Calculated properties

Calculations on ErNi2ScO5 in P2/c with HSE06 (remark: 4f moments left out) yield a net spin moment of 0.00 Bohr magnetons per atom.

Calculations on a (110)-oriented VO5As surface in Cc, No. 9 with r2SCAN (remark: may be polar) yield a surface formation energy of 0.44 J m⁻².